DFT results

crystal & symmetry & system & theory & remark & binding energy of interstitial argon to the vacancy excluding ZPE (positive for attraction) [eV] & trapping energy of interstitial argon at the vacancy (positive if trapping is favourable, including r2SCAN zero-point energy) [eV] \\
\hline
molybdenum mononitride & Pnma & argon trapped by the nitrogen vacancy, 6 Mo and 8 N around the argon atom & RPBE on rescaled r2SCAN geometries & not checked against measurements; the small cell strains the interstitial, raising its energy & 3.53 & 3.53 \\